Cu6GeZn [#187] by HSE → ΔHf -0.05 eV/atom
double perovskite AlH6LiNa2 by r²SCAN → ΔHf -0.30 eV/atom